{"compound": "lithium lutetium yttrium selenide Li2LuYSe4", "space_group": "P2/m", "method": "PET-MAD-S 1.6 (machine-learned potential)", "bulk modulus [GPa]": 44}